Computed values

| crystal | case | theory | remark | result |
|---|---|---|---|---|
| bare rutile GeO2(110) | ordered monolayer of the phosphonic acid C4H11O3P (R-PO(OH)2 → RPO3H* + H*, R = butyl, H* on a surface anion) | rev-vdW-DF2 | not checked against measurements; sensitive to the slab's thickness; a small difference, which magnifies errors; at one density or more, not every molecule is bonded to the surface; at one density or more, protons moved, so the layer isn't quite the equation's product; at one density or more, a proton has passed between the heads, so the equation gives their average form | incremental reaction energy per added molecule (3.74 → 4.20 nm⁻², negative if exothermic) -1.5 eV |
| bare Rh(111) surface | ordered monolayer of the thiol C11H25NS (R-SH → RS* + ½ H2, R = 11-aminoundecyl) | r2SCAN+rVV10 on rev-vdW-DF2 geometries | not checked against measurements; a small difference, which magnifies errors | incremental reaction energy per added molecule (4.02 → 4.60 nm⁻², negative if exothermic) -2.6 eV; incremental reaction energy per added molecule (4.60 → 5.36 nm⁻², negative if exothermic) -1.9 eV |
| bare (1-102) surface of α-Al₂O₃ | ordered monolayer of the carboxylic acid C11H5F17O2 (R-COOH → RCOO* + H*, R = 1H,1H,2H,2H-perfluorodecyl, H* on a surface anion) | rev-vdW-DF2 | not checked against measurements; a small difference, which magnifies errors | incremental reaction energy per added molecule (2.05 → 2.74 nm⁻², negative if exothermic) -3.5 eV; incremental reaction energy per added molecule (2.74 → 3.08 nm⁻², negative if exothermic) -3.7 eV |
| bare Pt(111) | ordered monolayer of the carboxylic acid C13H10O2 (R-COOH → RCOO* + ½ H2, R = biphenyl-4-yl) | BEEF-vdW on rev-vdW-DF2 geometries | not checked against measurements; a small difference, which magnifies errors | incremental reaction energy per added molecule (3.75 → 4.28 nm⁻², negative if exothermic) -0.5 eV; incremental reaction energy per added molecule (4.28 → 5.00 nm⁻², negative if exothermic) 0.8 eV |
| bare RuAl(110) | ordered monolayer of the phosphonic acid C12H27O3P (R-PO(OH)2 → RPO3H* + ½ H2, R = dodecyl) | BEEF-vdW on rev-vdW-DF2 geometries | not checked against measurements; r2SCAN+rVV10's magnetism here may be an artefact; a small difference, which magnifies errors | incremental reaction energy per added molecule (3.19 → 3.99 nm⁻², negative if exothermic) -2.4 eV |
| bare Ni(111) surface | ordered monolayer of the alkyne C14H26 (R-C≡CH → RCC* + ½ H2, R = dodecyl) | optB88-vdW on rev-vdW-DF2 geometries | not checked against measurements; a small difference, which magnifies errors | incremental reaction energy per added molecule (3.85 → 4.81 nm⁻², negative if exothermic) -2.7 eV; incremental reaction energy per added molecule (4.81 → 5.50 nm⁻², negative if exothermic) -3.2 eV |
| adsorbate-free AlN(10-10) | ordered monolayer of the phosphonic acid C11H25O3P (R-PO(OH)2 → RPO3H* + H*, R = undecyl, H* on a surface anion) | rev-vdW-DF2 | not checked against measurements; a small difference, which magnifies errors; at one density or more, protons moved, so the layer isn't quite the equation's product | incremental reaction energy per added molecule (2.59 → 3.24 nm⁻², negative if exothermic) -8.0 eV |
| unpassivated (110) face of rutile-structured TiO₂ | ordered monolayer of the thiol C11H24OS (R-SH → RS* + H*, R = 11-hydroxyundecyl, H* on a surface anion) | rev-vdW-DF2 | not checked against measurements; sensitive to the slab's thickness; a small difference, which magnifies errors; at one density or more, not every molecule is bonded to the surface; at one density or more, protons moved, so the layer isn't quite the equation's product | incremental reaction energy per added molecule (3.49 → 5.23 nm⁻², negative if exothermic) -1.1 eV |